DFT results

r²SCAN run on Ca3Mn2Fe3O12 (P1) finished: calculated band gap = 0.9 eV
r²SCAN run on SrMgF4 (Cmc21) finished: formation enthalpy = -4.0 eV/atom